First-principles data

Crystal	Case	Functional	Remark	Result
amorphous In-Zn-O with In:Zn = 5:1	O atom (bonded to 3 In; 3.40 Å from the defect) at an O vacancy holding one H (charge +1; as H on metal; the missing O was bonded to 3 In and 1 Zn; nearest metals In at 2.0 Å, Zn at 2.5 Å, In at 2.6 Å, In at 2.8 Å and In at 3.0 Å)	LAK on r2SCAN geometries	such values missed their lab check; a learned potential made the glass	¹⁷O quadrupole coupling C_Q (eQV_zz/h) 5.60 MHz
amorphous phase of In-Ga-Zn-O with 1:3:6 cation stoichiometry	O atom (bonded to 1 Ga and 3 Zn; 3.28 Å from the defect) at an O vacancy (charge +2; the missing O was bonded to 1 Ga and 3 Zn; nearest metals Ga at 2.1 Å, Zn at 2.4 Å, Zn at 2.4 Å, Zn at 2.6 Å and Zn at 2.9 Å)	HSE06 on r2SCAN geometries	such values missed their lab check; a learned potential made the glass; includes a lasting rearrangement of the glass	¹⁷O quadrupole coupling C_Q (eQV_zz/h) -4.35 MHz
amorphous In-Ga-Zn oxide (In:Ga:Zn = 1:2:1)	O atom (bonded to 2 Ga and 1 Zn; 2.87 Å from the defect) at an O vacancy holding one H (charge -1; as H on metal; the missing O was bonded to 1 In, 2 Ga and 1 Zn; nearest metals Zn at 1.8 Å, In at 2.2 Å, Ga at 2.4 Å, Ga at 3.1 Å and Zn at 3.4 Å)	HSE06 on r2SCAN geometries	such values missed their lab check; a learned potential made the glass; it may ionize in a larger cell; metals trap two of the electrons, and in HSE06 such forms are almost never as stable as charge +1	¹⁷O quadrupole coupling C_Q (eQV_zz/h) 5.61 MHz
amorphous In-Ga-O with In:Ga = 1:1	O atom (bonded to 2 In and 2 Ga; 2.74 Å from the defect) at interstitial H (charge -1; as H on metal; nearest metals In at 1.9 Å, In at 2.3 Å, In at 2.7 Å, In at 3.2 Å and Ga at 3.4 Å)	r2SCAN	such values missed their lab check; a learned potential made the glass; usually not the lowest form at this charge	¹⁷O quadrupole coupling C_Q (eQV_zz/h) -2.31 MHz; electric-field-gradient (EFG) asymmetry η 0.42
amorphous InGaZnO₄	O atom (bonded to 1 In and 2 Ga; 3.04 Å from the defect) at interstitial H (charge -1; as a hydroxyl; nearest metals Ga at 2.4 Å, Ga at 2.6 Å, Zn at 2.9 Å, In at 2.9 Å and Zn at 3.0 Å)	HSE06 on r2SCAN geometries	such values missed their lab check; a learned potential made the glass; it may ionize in a larger cell; metals trap two of the electrons, and in HSE06 such forms are almost never as stable as charge +1; includes a lasting rearrangement of the glass	¹⁷O quadrupole coupling C_Q (eQV_zz/h) 5.30 MHz
amorphous In-Ga-Zn oxide (In:Ga:Zn = 5:1:3)	O atom (bonded to 2 In and 1 Ga; to 2 In, 1 Ga and 1 Zn without the defect; 3.97 Å from the defect) at interstitial H (charge -1; as H on metal; nearest metals In at 1.9 Å, In at 2.1 Å, Ga at 2.2 Å, Zn at 3.0 Å and Zn at 3.1 Å)	LAK on r2SCAN geometries	such values missed their lab check; a learned potential made the glass; usually not the lowest form at this charge	¹⁷O quadrupole coupling C_Q (eQV_zz/h) 4.00 MHz
amorphous phase of In-Ga-Zn-O with 3:1:2 cation stoichiometry	O atom (of a hydroxyl; neighbours Zn at 2.00 Å (which has 4 O), In at 2.21 Å (5 O), In at 2.27 Å (6 O); H at 0.971 Å; 0.97 Å from the defect) at interstitial H (charge +1; as a hydroxyl; nearest metals Zn at 2.2 Å, Ga at 2.5 Å, In at 2.6 Å, In at 2.9 Å and In at 2.9 Å)	HSE06 on r2SCAN geometries	such values missed their lab check; a learned potential made the glass	¹⁷O quadrupole coupling C_Q (eQV_zz/h) -6.62 MHz; electric-field-gradient (EFG) asymmetry η 0.08
amorphous phase of In-Ga-Zn-O with 2:1:1 cation stoichiometry	O atom (bonded to 2 In and 1 Zn; 3.33 Å from the defect) at an O vacancy (charge 0; the missing O was bonded to 4 In; nearest metals In at 1.9 Å, In at 2.2 Å, In at 2.6 Å, In at 2.7 Å and Zn at 3.2 Å)	r2SCAN	such values missed their lab check; a learned potential made the glass	¹⁷O quadrupole coupling C_Q (eQV_zz/h) 2.84 MHz; electric-field-gradient (EFG) asymmetry η 0.63
amorphous In-Ga-Zn oxide (In:Ga:Zn = 1:1:4)	O atom (bonded to 3 In and 1 Ga; 3.94 Å from the defect) at interstitial H (charge +1; as a hydroxyl; nearest metals Ga at 2.5 Å, Zn at 2.5 Å, Zn at 2.6 Å, Zn at 2.7 Å and In at 2.8 Å)	LAK on r2SCAN geometries	such values missed their lab check; a learned potential made the glass	¹⁷O quadrupole coupling C_Q (eQV_zz/h) 2.04 MHz
amorphous phase of In-Ga-Zn-O with 3:2:1 cation stoichiometry	O atom (bonded to 2 In and 1 Ga at 1.90 to 2.13 Å), quenched sample no. 1, free of defects	HSE06 on r2SCAN geometries	such values missed their lab check; a learned potential made the glass	¹⁷O quadrupole coupling C_Q (eQV_zz/h) 4.78 MHz
amorphous phase of In-Ga-Zn-O with 2:1:3 cation stoichiometry	O atom (bonded to 1 In, 1 Ga and 2 Zn at 1.86 to 2.20 Å) (the lower in coupling of 2 such), quenched sample no. 2, free of defects	r2SCAN	such values missed their lab check; a learned potential made the glass	¹⁷O quadrupole coupling C_Q (eQV_zz/h) -2.57 MHz; electric-field-gradient (EFG) asymmetry η 0.43
amorphous phase of In-Ga-Zn-O with 5:1:6 cation stoichiometry	O atom (bonded to 2 In, 1 Ga and 1 Zn; 2.89 Å from the defect) at an O vacancy holding two H (charge +2; as one H on metal and a hydroxyl; the missing O was bonded to 1 In, 1 Ga and 1 Zn; nearest metals Zn at 1.7 Å, Ga at 2.0 Å, In at 2.8 Å, Zn at 3.3 Å and Zn at 3.3 Å)	LAK on r2SCAN geometries	such values missed their lab check; a learned potential made the glass	¹⁷O quadrupole coupling C_Q (eQV_zz/h) 3.04 MHz
amorphous In-Zn-O with In:Zn = 1:5	O atom (bonded to 1 In and 3 Zn; 2.75 Å from the defect) at an O vacancy holding two H (charge 0; as two H on metals; the missing O was bonded to 1 In and 3 Zn; nearest metals Zn at 2.0 Å, Zn at 2.1 Å, In at 2.4 Å, Zn at 2.6 Å and Zn at 2.6 Å)	HSE06 on r2SCAN geometries	such values missed their lab check; a learned potential made the glass	¹⁷O quadrupole coupling C_Q (eQV_zz/h) 3.20 MHz
amorphous phase of In-Ga-Zn-O with 4:1:1 cation stoichiometry	O atom (bonded to 4 In at 2.07 to 2.20 Å), quenched sample no. 1, free of defects	r2SCAN	such values missed their lab check; a learned potential made the glass; the sign means little, as η is near 1	¹⁷O quadrupole coupling C_Q (eQV_zz/h) -1.01 MHz; electric-field-gradient (EFG) asymmetry η 0.94
amorphous phase of In-Ga-Zn-O with 2:2:1 cation stoichiometry	O atom (bonded to 2 In, 1 Ga and 1 Zn; 3.96 Å from the defect) at interstitial H (charge -1; as H on metal; nearest metals In at 1.7 Å, Ga at 2.5 Å, Ga at 2.6 Å, Zn at 3.2 Å and Ga at 3.3 Å)	LAK on r2SCAN geometries	such values missed their lab check; a learned potential made the glass; usually not the lowest form at this charge; includes a lasting rearrangement of the glass	¹⁷O quadrupole coupling C_Q (eQV_zz/h) -2.59 MHz
amorphous phase of In-Ga-Zn-O with 2:3:1 cation stoichiometry	O atom (bonded to 1 In, 1 Ga and 2 Zn; 3.56 Å from the defect) at interstitial H (charge +1; as a hydroxyl; nearest metals Ga at 2.4 Å, Zn at 2.8 Å, In at 2.8 Å, In at 3.4 Å and In at 3.5 Å)	LAK on r2SCAN geometries	such values missed their lab check; a learned potential made the glass	¹⁷O quadrupole coupling C_Q (eQV_zz/h) -4.00 MHz
amorphous phase of In-Ga-Zn-O with 3:1:1 cation stoichiometry	O atom (bonded to 3 In and 1 Zn at 2.12 to 2.23 Å), quenched sample no. 1, free of defects	r2SCAN with semicore states	such values missed their lab check; a learned potential made the glass	¹⁷O quadrupole coupling C_Q (eQV_zz/h) -2.04 MHz
amorphous In-Zn-O with In:Zn = 1:2	O atom (bonded to 3 In and 1 Zn at 1.99 to 2.35 Å), quenched sample no. 2, free of defects	r2SCAN with semicore states	such values missed their lab check; a learned potential made the glass	¹⁷O quadrupole coupling C_Q (eQV_zz/h) 2.16 MHz
amorphous In-Zn oxide (In:Zn = 1:1)	O atom (bonded to 2 In and 2 Zn; to 2 In and 1 Zn without the defect; 3.33 Å from the defect) at interstitial H (charge -1; as a hydroxyl; nearest metals Zn at 2.2 Å, Zn at 2.4 Å, In at 2.6 Å, In at 2.6 Å and In at 2.7 Å)	r2SCAN	such values missed their lab check; a learned potential made the glass; metals trap two of the electrons, and in HSE06 such forms are almost never as stable as charge +1; includes a lasting rearrangement of the glass	¹⁷O quadrupole coupling C_Q (eQV_zz/h) -3.74 MHz; electric-field-gradient (EFG) asymmetry η 0.18
amorphous phase of In-Ga-Zn-O with 2:1:2 cation stoichiometry	O atom (bonded to 2 In and 1 Zn at 2.00 to 2.09 Å), quenched sample no. 3, free of defects	r2SCAN	such values missed their lab check; a learned potential made the glass	¹⁷O quadrupole coupling C_Q (eQV_zz/h) 4.63 MHz; electric-field-gradient (EFG) asymmetry η 0.87
amorphous In2O3	O atom (bonded to 4 In; 3.08 Å from the defect) at an O vacancy (charge +2; the missing O was bonded to 3 In; nearest metals In at 2.1 Å, In at 2.1 Å, In at 2.3 Å, In at 3.5 Å and In at 3.6 Å)	HSE06 on r2SCAN geometries	such values missed their lab check; a learned potential made the glass; includes a lasting rearrangement of the glass	¹⁷O quadrupole coupling C_Q (eQV_zz/h) 2.65 MHz
amorphous phase of In-Ga-Zn-O with 1:1:2 cation stoichiometry	O atom (bonded to 3 In and 1 Ga; 2.74 Å from the defect) at an O vacancy holding two H (charge 0; as two H on metals; the missing O was bonded to 3 In and 1 Zn; nearest metals In at 2.1 Å, Zn at 2.3 Å, In at 2.5 Å, In at 2.6 Å and Zn at 3.4 Å)	LAK on r2SCAN geometries	such values missed their lab check; a learned potential made the glass; includes a lasting rearrangement of the glass	¹⁷O quadrupole coupling C_Q (eQV_zz/h) 2.28 MHz
amorphous Ga-Zn oxide (Ga:Zn = 2:1)	O atom (bonded to 2 Ga and 1 Zn; 2.62 Å from the defect) at an O vacancy holding one H (charge +1; as H on metal; the missing O was bonded to 2 Ga and 1 Zn; nearest metals Ga at 1.8 Å, Zn at 2.2 Å, Ga at 2.8 Å, Ga at 3.1 Å and Ga at 3.3 Å)	LAK on r2SCAN geometries	such values missed their lab check; a learned potential made the glass	¹⁷O quadrupole coupling C_Q (eQV_zz/h) 4.31 MHz
amorphous Ga-Zn-O with Ga:Zn = 1:1	O atom (bonded to 2 Ga and 2 Zn; 3.47 Å from the defect) at an O vacancy holding one H (charge +1; as H on metal; the missing O was bonded to 2 Ga and 2 Zn; nearest metals Zn at 1.6 Å, Zn at 1.9 Å, Ga at 3.1 Å, Zn at 3.1 Å and Ga at 3.2 Å)	HSE06 on r2SCAN geometries	such values missed their lab check; a learned potential made the glass; includes a lasting rearrangement of the glass	¹⁷O quadrupole coupling C_Q (eQV_zz/h) -3.50 MHz
amorphous phase of In-Ga-Zn-O with 1:4:1 cation stoichiometry	O atom (bonded to 2 In and 2 Ga at 1.89 to 2.21 Å), quenched sample no. 2, free of defects	HSE06 on r2SCAN geometries	such values missed their lab check; a learned potential made the glass	¹⁷O quadrupole coupling C_Q (eQV_zz/h) 2.19 MHz
amorphous In-Ga-Zn oxide (In:Ga:Zn = 10:1:1)	O atom (bonded to 4 In at 2.13 to 2.44 Å), defect-free, quenched sample 1	HSE06 on r2SCAN geometries	such values missed their lab check; a learned potential made the glass	¹⁷O quadrupole coupling C_Q (eQV_zz/h) 1.79 MHz
amorphous In-Ga-O with In:Ga = 3:1	O atom (bonded to 3 In at 2.03 to 2.07 Å), quenched sample no. 2, free of defects	HSE06 on r2SCAN geometries	such values missed their lab check; a learned potential made the glass	¹⁷O quadrupole coupling C_Q (eQV_zz/h) 5.71 MHz
amorphous phase of In-Ga-Zn-O with 4:2:3 cation stoichiometry	O atom (bonded to 3 In and 1 Zn; 3.07 Å from the defect) at an O vacancy (charge 0; the missing O was bonded to 4 In; nearest metals In at 2.2 Å, In at 2.2 Å, In at 2.4 Å, In at 2.4 Å and In at 3.1 Å)	LAK on r2SCAN geometries	such values missed their lab check; a learned potential made the glass	¹⁷O quadrupole coupling C_Q (eQV_zz/h) 2.14 MHz
amorphous In-Ga oxide (In:Ga = 2:1)	O atom (bonded to 4 In; to 5 In without the defect; 2.65 Å from the defect) at an O vacancy holding two H (charge 0; as two H on metals; the missing O was bonded to 4 In; nearest metals In at 2.1 Å, In at 2.2 Å, In at 2.6 Å, In at 2.6 Å and In at 3.5 Å)	r2SCAN	such values missed their lab check; a learned potential made the glass	¹⁷O quadrupole coupling C_Q (eQV_zz/h) -1.75 MHz; electric-field-gradient (EFG) asymmetry η 0.40
amorphous Ga-Zn-O with Ga:Zn = 5:1	O atom (bonded to 3 Ga; 2.91 Å from the defect) at interstitial H (charge +1; as a hydroxyl; nearest metals Ga at 2.4 Å, Zn at 2.4 Å, Ga at 2.6 Å, Ga at 3.1 Å and Ga at 3.2 Å)	r2SCAN	such values missed their lab check; a learned potential made the glass	¹⁷O quadrupole coupling C_Q (eQV_zz/h) 5.85 MHz; electric-field-gradient (EFG) asymmetry η 0.20
amorphous In-Ga oxide (In:Ga = 1:2)	O atom (bonded to 3 Ga at 1.83 to 2.06 Å), defect-free, quenched sample 1	r2SCAN	such values missed their lab check; a learned potential made the glass	¹⁷O quadrupole coupling C_Q (eQV_zz/h) 4.35 MHz; electric-field-gradient (EFG) asymmetry η 0.63
amorphous Ga-Zn-O with Ga:Zn = 1:2	O atom (bonded to 2 Ga at 1.80 to 1.81 Å), quenched sample no. 2, free of defects	r2SCAN	such values missed their lab check; a learned potential made the glass; the sign means little, as η is near 1	¹⁷O quadrupole coupling C_Q (eQV_zz/h) -4.66 MHz; electric-field-gradient (EFG) asymmetry η 0.91